{"compound": "sapphire (Al2O3)", "system": "point defect Cr_Al, charge +1, spin 1, about C1 symmetry, nucleus: Al with 6 O at 1.83 to 2.01 Å, 2.83 Å from the atom with the most spin, mean of 2 alike", "method": "HSE06", "remark": "the sign means little, as η is near 1", "aluminum-27 nuclear quadrupole coupling eQV_zz/h [MHz]": -2.24, "η": 0.96}